Calculated properties

Ir2ZnSi (space group P4/mmm, #123) / r²SCAN / plasma frequency 6.15 eV / Fermi velocity vF (rms) 7.58 ×10⁵ m/s / ρλ 11.6 ×10⁻¹⁶ Ω m² / ħω_p,min 5.94 eV / largest intraband plasma frequency 6.55 eV / resistivity × MFP along the best axis 8.29 ×10⁻¹⁶ Ω m²
Ti2TaSe6 (space group C2/m, #12) / r²SCAN+rVV10 / E_form -1.2 eV atom⁻¹
HfTi8 (space group I4/mmm, #139) / r²SCAN / Vzz(Hf) -1.86 ×10²¹ V/m² / Hf-site field-gradient asymmetry parameter 0.00 / abs(CQ) for Hf 152 MHz / highest pure quadrupole resonance frequency of hafnium 32.5 MHz
Mg2CrRh5B2 (space group P4/mbm, #127) / r²SCAN / Vzz(Mg) -0.33 ×10²¹ V/m² / Mg-site field-gradient asymmetry parameter 0.32 / abs(CQ) for Mg 1.61 MHz / highest pure quadrupole resonance frequency of magnesium 0.474 MHz / Vzz(Cr) -2.45 ×10²¹ V/m² / Cr-site field-gradient asymmetry parameter 0.00
Tl2TmF5 (space group Immm) / r²SCAN / avg. Bader charge (Tl) 0.87 e / avg. Bader charge (Tm) 2.35 e / avg. Bader charge (F) -0.82 e
CoRhPd (space group Cmcm, #63) / r²SCAN / L* (CIELAB colour) 86 / a* (CIELAB colour) 1 / b* value -1 / metric chroma C*ab 1
Ca3Rh2Ga9 (space group Immm, #71) / r²SCAN / DOS at the Fermi level 0.44 per eV per atom
Ba3Y2O5F2 (space group I4/mmm, #139) / r²SCAN shifted to the HSE06 gap / no(589 nm) 1.86 / c-axis refractive index at 589 nm 1.84
La3Zn3SbSi2O14 (space group P321) / r²SCAN shifted to the HSE06 gap / long-wavelength index of refraction 1.84 / ε∞ 3.37 / real refractive index (589 nm) 1.86 / static electronic birefringence 0.005 / Δn at 589 nm 0.006 / Abbe coefficient 49
Cr5Fe (space group Cmmm, #65) / r²SCAN / net magnetization 0.3 μB/atom
Mn5W(PO4)6 (space group P1, #1) / r²SCAN+U / Bader volume averaged over Mn sites 9.9 Å³ / Bader volume averaged over W sites 8.5 Å³ / Bader volume averaged over P sites 2.9 Å³ / Bader volume averaged over O sites 15.6 Å³
Ti2IrZn5 (space group Pbam, #55) / r²SCAN / spectral width of the hyperbolic regime 0.00 eV / average interband contribution to Im(ε) in the 800–2500 nm range 47
Zr3Rh2PdZnAl2 (space group Amm2, #38) / r²SCAN / minimum Pd–Al interatomic distance 2.53 Å / minimum Pd–Zn interatomic distance 2.60 Å / minimum Rh–Al interatomic distance 2.68 Å / minimum Zr–Rh interatomic distance 2.76 Å
Cs4OsO4 (space group I4/m, #87) / r²SCAN / energy offset ΔE to the next same-spin valence band 0.00 eV
CaYNiO4 (space group I4mm) / r²SCAN+U / DOS at the Fermi level 0.12 per eV per atom
C20H36N6NiS2 (space group P-1) / r²SCAN+rVV10 / Bader volume averaged over N sites 13.7 Å³ / Bader volume averaged over H sites 5.8 Å³ / Bader volume averaged over Ni sites 14.1 Å³ / Bader volume averaged over C sites 8.5 Å³ / Bader volume averaged over S sites 33.1 Å³